- Ga₄Al₂P₃Sb₃ in #115, uniaxially strained by +1.2% along [110]: HSE06@PBE theoretical smallest direct gap 0.827 eV
- Ag2CO3 in C2/m: HSE06@PBE theoretical smallest direct gap 1.989 eV